DFT results

Crystal & Space group & Theory & Remark & Mean AM spin splitting at the HSE06 level [eV] \\
\hline
spinel Mn2MgO4 & I4_1/amd & a study of an altermagnet's splitting in HSE06 (with r²SCAN's k-mesh correction) & from a coarse k-mesh & 0.085 \\
Cu2Pd3F10 & P21/c & a study of an altermagnet's splitting in HSE06 (with r²SCAN's k-mesh correction) & from a coarse k-mesh & 0.067 \\
CoZnSeS & I2_12_12_1 & a study of an altermagnet's splitting in HSE06 (with r²SCAN's k-mesh correction) & - & 0.102 \\
VRbP2S7 & C2 & a test of r²SCAN+rVV10's magnetic order (no splitting calculated) & - & 0.000 \\